{"compound": "Nb2N", "space_group": "P-31m", "system": "Be on N's site, the lowest of the inequivalent sites", "method": "r²SCAN", "Be Bader charge [e]": 0.24, "μ(Be) [μ_B]": 0, "relaxation volume ΔV_rel [Å^3]": 6.3, "shortest beryllium-niobium distance [Å]": 2.27}